Computed values

crystal  space group  system  theory  remark  result
TiBaO₃  P4mm  tetragonal perovskite phase, stretched along [101] under uniaxial stress  r2SCAN meta-GGA  in r2SCAN the structure is unstable, or nearly so, even before it's strained  transverse strain perpendicular to the loading direction and to [010] at 1% tensile strain 0.1 %; transverse strain perpendicular to the loading direction and to [010] at 1.38% tensile strain 0.1 %; transverse strain perpendicular to the loading direction and to [010] at 1.75% tensile strain 0.2 %; transverse strain perpendicular to the loading direction and to [010] at 2.5% tensile strain 0.4 %; transverse strain perpendicular to the loading direction and to [010] at 5% tensile strain 1.0 %; transverse strain perpendicular to the loading direction and to [010] at 7.5% tensile strain 1.7 %
HfSi₂  Cmcm  C49 phase (c < a < b setting), uniaxial tension along [001], lateral stresses relaxed  r2SCAN meta-GGA  past the first instability in r2SCAN  transverse strain perpendicular to the loading direction and to [100] at 26.2% tensile strain -4.7 %
CoFe  Pm-3m  in tension along [100], other stresses relaxed  DFT (PBEsol)  -  ε_trans along [010] at ε_axial = +1% -0.4 %; ε_trans along [010] at ε_axial = +2.5% -0.9 %; ε_trans along [010] at ε_axial = +5% -1.9 %; ε_trans along [010] at ε_axial = +7.5% -2.9 %; ε_trans along [010] at ε_axial = +10% -3.9 %; ε_trans along [010] at ε_axial = +11.2% -4.5 %
Ti2AlN  P63/mmc  MAX-phase structure, in tension along [10-10], other stresses relaxed  r2SCAN meta-GGA  -  ε_trans along [1̄21̄0] at ε_axial = +1% -0.1 %; ε_trans along [1̄21̄0] at ε_axial = +2.5% -0.3 %; ε_trans along [1̄21̄0] at ε_axial = +5% -0.6 %; ε_trans along [1̄21̄0] at ε_axial = +7.5% -0.9 %; ε_trans along [1̄21̄0] at ε_axial = +10% -1.1 %; ε_trans along [1̄21̄0] at ε_axial = +12.5% -1.3 %
ZnTe  F4̄3m  tensile loading in the [110] direction, uniaxial stress state  r2SCAN meta-GGA  -  transverse strain perpendicular to the loading direction and to [001] at 30% tensile strain 1.0 %; transverse strain perpendicular to the loading direction and to [001] at 32.5% tensile strain 1.0 %
Co  P6₃/mmc  [0001] tensile test under a steady hydrostatic tensile preload of 2 GPa, otherwise free to deform, stress and strain zeroed after preloading  DFT (PBEsol)  -  ε_trans along [21̄1̄0] at ε_axial = +1% -0.2 %; ε_trans along [21̄1̄0] at ε_axial = +2.5% -0.5 %; ε_trans along [21̄1̄0] at ε_axial = +5% -0.9 %; ε_trans along [21̄1̄0] at ε_axial = +7.5% -1.3 %; ε_trans along [21̄1̄0] at ε_axial = +10% -1.6 %
NbN  Fm-3m  under a constant hydrostatic pressure of 8 GPa, in tension along [100], other stresses relaxed, stress and strain counted from the hydrostatic state  r2SCAN meta-GGA  in r2SCAN the structure is unstable, or nearly so, even before it's strained  ε_trans along [010] at ε_axial = +15% -2.4 %; ε_trans along [010] at ε_axial = +17.5% -2.8 %
GaN  P63mc  ordered alloy with Si on 1 of 8 Ga sites, wurtzite structure, neutral Ga7SiN8 cell of symmetry P3m1, in tension along [0001], other stresses relaxed  r2SCAN meta-GGA  -  transverse strain perpendicular to the loading direction and to [21̄1̄0] at 1% tensile strain -0.2 %; transverse strain perpendicular to the loading direction and to [21̄1̄0] at 2.5% tensile strain -0.6 %; transverse strain perpendicular to the loading direction and to [21̄1̄0] at 5% tensile strain -1.1 %; transverse strain perpendicular to the loading direction and to [21̄1̄0] at 7.5% tensile strain -1.5 %; transverse strain perpendicular to the loading direction and to [21̄1̄0] at 10% tensile strain -1.8 %; transverse strain perpendicular to the loading direction and to [21̄1̄0] at 11.9% tensile strain -2.0 %